compound, symmetry, functional, result
TlCoTiS3, P21/m, r2SCAN meta-GGA, mean Bader charge (Tl) 0.64 e; mean Bader charge (Co) 0.62 e; mean Bader charge (Ti) 1.78 e; mean Bader charge (S) -1.01 e
Sr8Sb5At, #82, r2SCAN+rVV10, mean Bader charge (Sr) 1.38 e; mean Bader charge (Sb) -2.03 e; mean Bader charge (At) -0.90 e
Ag5Au4Zn2, P2/m, r2SCAN meta-GGA, mean Bader charge (Ag) 0.14 e; mean Bader charge (Au) -0.44 e; mean Bader charge (Zn) 0.53 e
C17H11Cl3N2O3, P-1, r2SCAN+rVV10, mean Bader charge (C) 0.30 e; mean Bader charge (H) 0.15 e; mean Bader charge (O) -1.19 e; mean Bader charge (N) -1.29 e; mean Bader charge (Cl) -0.20 e
Hf2Rh5Ge, #55, r2SCAN meta-GGA, mean Bader charge (Hf) 1.78 e; mean Bader charge (Rh) -0.75 e; mean Bader charge (Ge) 0.16 e
Na3BP2, #14, r2SCAN meta-GGA, mean Bader charge (Na) 0.84 e; mean Bader charge (B) -1.12 e; mean Bader charge (P) -0.70 e
FeCo3, #139, r2SCAN meta-GGA, mean Bader charge (Fe) 0.26 e; mean Bader charge (Co) -0.09 e
La3Ni2Ag2Si4, #71, r2SCAN meta-GGA, mean Bader charge (La) 1.53 e; mean Bader charge (Ni) -0.55 e; mean Bader charge (Ag) -0.74 e; mean Bader charge (Si) -0.51 e
LiPdIrF6, #163, r2SCAN meta-GGA, mean Bader charge (Li) 0.92 e; mean Bader charge (Pd) 1.30 e; mean Bader charge (Ir) 1.79 e; mean Bader charge (F) -0.67 e
NaAg2Be2F7, #155, r2SCAN meta-GGA, mean Bader charge (Na) 0.92 e; mean Bader charge (Ag) 0.77 e; mean Bader charge (Be) 1.78 e; mean Bader charge (F) -0.86 e
Sr3AlAs3, Cmce, r2SCAN+rVV10, mean Bader charge (Sr) 1.43 e; mean Bader charge (Al) 1.93 e; mean Bader charge (As) -2.07 e
C13H13AgN4O4S, #2, r2SCAN+rVV10, mean Bader charge (Ag) 0.61 e; mean Bader charge (C) 0.27 e; mean Bader charge (O) -0.75 e; mean Bader charge (N) -0.77 e; mean Bader charge (H) 0.14 e; mean Bader charge (S) 0.08 e
NbNiRuRh, Pmmm, r2SCAN meta-GGA, mean Bader charge (Nb) 1.39 e; mean Bader charge (Ni) -0.23 e; mean Bader charge (Ru) -0.48 e; mean Bader charge (Rh) -0.67 e
Cs3LiU2Te6, #12, r2SCAN+rVV10, mean Bader charge (Cs) 0.75 e; mean Bader charge (Li) 0.91 e; mean Bader charge (U) 1.78 e; mean Bader charge (Te) -1.12 e
ScCoBC, #129, r2SCAN meta-GGA, mean Bader charge (Sc) 1.79 e; mean Bader charge (Co) 0.02 e; mean Bader charge (B) 0.43 e; mean Bader charge (C) -2.25 e
C10H10F2N6O6, #14, r2SCAN+rVV10, mean Bader charge (C) 1.22 e; mean Bader charge (H) 0.48 e; mean Bader charge (O) -1.26 e; mean Bader charge (N) -1.34 e; mean Bader charge (F) -0.68 e
Mg5TeSe4, P3m1, r2SCAN+rVV10, mean Bader charge (Mg) 1.64 e; mean Bader charge (Te) -1.60 e; mean Bader charge (Se) -1.65 e
Tl2AgUBr8, P2/m, r2SCAN+U, mean Bader charge (Tl) 0.73 e; mean Bader charge (Ag) 0.50 e; mean Bader charge (U) 2.30 e; mean Bader charge (Br) -0.53 e
ScTiIn, #63, r2SCAN meta-GGA, mean Bader charge (Sc) 1.30 e; mean Bader charge (Ti) 0.36 e; mean Bader charge (In) -1.66 e
Sc5MgIr6, #71, r2SCAN meta-GGA, mean Bader charge (Sc) 1.62 e; mean Bader charge (Mg) 1.62 e; mean Bader charge (Ir) -1.62 e
Ca2PdAl7, #115, r2SCAN meta-GGA, mean Bader charge (Ca) 1.37 e; mean Bader charge (Pd) -1.94 e; mean Bader charge (Al) -0.11 e
Nb4AuC2O, #187, r2SCAN meta-GGA, mean Bader charge (Nb) 1.58 e; mean Bader charge (Au) -1.06 e; mean Bader charge (C) -1.93 e; mean Bader charge (O) -1.39 e
Fe5Zn4, #139, r2SCAN meta-GGA, mean Bader charge (Fe) 0.06 e; mean Bader charge (Zn) -0.08 e
SrCoGa5, #123, r2SCAN meta-GGA, mean Bader charge (Sr) 1.17 e; mean Bader charge (Co) -0.53 e; mean Bader charge (Ga) -0.13 e
Sc4TeS2, #63, r2SCAN meta-GGA, mean Bader charge (Sc) 1.33 e; mean Bader charge (Te) -1.69 e; mean Bader charge (S) -1.82 e
Mo4GaSnC2, #187, r2SCAN meta-GGA, mean Bader charge (Mo) 0.87 e; mean Bader charge (Ga) -0.30 e; mean Bader charge (Sn) -0.23 e; mean Bader charge (C) -1.49 e
C12H19NO2, #9, r2SCAN+rVV10, mean Bader charge (C) 0.24 e; mean Bader charge (H) 0.05 e; mean Bader charge (O) -1.23 e; mean Bader charge (N) -1.30 e
Ba3Ca(CN2)N2, Pnma, r2SCAN meta-GGA, mean Bader charge (Ba) 1.36 e; mean Bader charge (Ca) 1.43 e; mean Bader charge (C) 1.58 e; mean Bader charge (N) -1.77 e
CaNi6Cu6, #71, r2SCAN meta-GGA, mean Bader charge (Ca) 1.38 e; mean Bader charge (Ni) -0.22 e; mean Bader charge (Cu) -0.01 e
RhPt6Cu, #12, r2SCAN meta-GGA, mean Bader charge (Rh) 0.29 e; mean Bader charge (Pt) -0.13 e; mean Bader charge (Cu) 0.47 e
BaN2F, #59, r2SCAN meta-GGA, mean Bader charge (Ba) 1.65 e; mean Bader charge (N) -0.40 e; mean Bader charge (F) -0.85 e
pyrite-type NiSe2, Pa-3, r2SCAN meta-GGA, mean Bader charge (Ni) 0.64 e; mean Bader charge (Se) -0.32 e